DFT results

Compound	Space group	Functional	Remark	ΔH_mix relative to NbFeSb (F-43m) and VFeSb (F-43m) [meV per atom]
Nb3VFe4Sb4	P-43m	r2SCAN+rVV10	doubtful: it includes the strain energy of another functional's geometry	11.41
NbVFe2Sb2	P-4m2	r2SCAN+rVV10	doubtful: it includes the strain energy of another functional's geometry	16.11